First-principles data

With DFT-r2SCAN, we obtain for monoclinic InIr2O6 [P21/m, No. 11] a ΔH_f of -1.06 eV atom⁻¹.
Calculations on MnFeO2(OH) [Pnma] with r²SCAN+U+rVV10 yield a ΔH_f of -1.64 eV atom⁻¹.
With DFT-r2SCAN, we obtain for tetragonal MnFe2CoBe8 [P-4m2, No. 115] a ΔH_f of -0.22 eV atom⁻¹.
With DFT-r2SCAN, we obtain for trigonal GeIrO3 [P-3m1, No. 164] a ΔH_f of -1.05 eV atom⁻¹.
With r²SCAN+rVV10, we obtain for hexagonal Y(OH)3 [P63/m] a ΔH_f of -2.15 eV atom⁻¹. Experiment gives it a formation enthalpy of -339.5 kcal/mol (298 K).
With DFT-r2SCAN, we obtain for orthorhombic BaAuInO4 [Pnna, No. 52] a ΔH_f of -1.65 eV atom⁻¹.
With r²SCAN+rVV10, we obtain for orthorhombic CoBr2 (cobalt(II) bromide) [Pnma, No. 62] a ΔH_f of -0.61 eV atom⁻¹. In experiments on CoBr2 (P-3m1), the formation enthalpy is -52.8 kcal/mol (298 K).
Calculations on orthorhombic In2MoO5 [Pnma, No. 62] with r²SCAN+U yield a ΔH_f of -1.90 eV atom⁻¹.
With DFT-r2SCAN, we obtain for B-vanadium pentoxide a ΔH_f of -2.43 eV atom⁻¹. In experiments on V2O5 (orthorhombic, Pmmn), the formation enthalpy is -1551 kJ/mol (298 K).
With DFT-HSE06, we obtain for orthorhombic K2AgVS4 [Fddd, No. 70] a ΔH_f of -1.05 eV atom⁻¹.
Calculations on Li2Ti2VN5 [P-1] with DFT-r2SCAN yield a ΔH_f of -1.36 eV atom⁻¹.
With r²SCAN+U, we obtain for monoclinic InTiO3 [P21/c, No. 14] a ΔH_f of -2.50 eV atom⁻¹.
With r²SCAN+rVV10, we obtain for monoclinic Zn4PF5 [P2, No. 3] a ΔH_f of -1.99 eV atom⁻¹.
With DFT-HSE06, we obtain for Ra2Fe3O6(O2) [I-42m] a ΔH_f of -1.92 eV atom⁻¹.
Calculations on monoclinic Cu2Au2TiO4 [P21, No. 4] with r²SCAN+U yield a ΔH_f of -1.38 eV atom⁻¹.
With r²SCAN+U, we obtain for tetragonal MnVO4 [I41md, No. 109] a ΔH_f of -2.17 eV atom⁻¹.
Calculations on rhombohedral Cu3InO6 [R-3m, No. 166] with DFT-r2SCAN yield a ΔH_f of -0.69 eV atom⁻¹.
With r²SCAN+rVV10, we obtain for monoclinic SnIr2O6 [C2/m, No. 12] (no spin) a ΔH_f of -1.15 eV atom⁻¹.
With DFT-r2SCAN, we obtain for La5Cu4AgAl15 [I4mm] (no spin) a ΔH_f of -0.50 eV atom⁻¹.
Calculations on orthorhombic Mn4Fe3Sb3 [Amm2, No. 38] with r²SCAN+rVV10 yield a ΔH_f of -0.08 eV atom⁻¹.
Calculations on cubic Cr3CoNiSiC [F-43m, No. 216] with DFT-r2SCAN yield a ΔH_f of -0.20 eV atom⁻¹.
With DFT-r2SCAN, we obtain for monoclinic In2Al3N5 [P21, No. 4] a ΔH_f of -1.00 eV atom⁻¹.
With DFT-r2SCAN, we obtain for ScTi3N5 [Cm] a ΔH_f of -1.73 eV atom⁻¹.
Calculations on Sr2ScRuO6 [P21/c] with DFT-r2SCAN yield a ΔH_f of -2.77 eV atom⁻¹.